Simulation summary

* PdNiGa intermetallic [P4/nmm], substitutional Zn impurity at the Pd site, 1 of 8 replaced: SCAN+rVV10 DOS within ~0.4 eV of E_F 0.495 states/eV per atom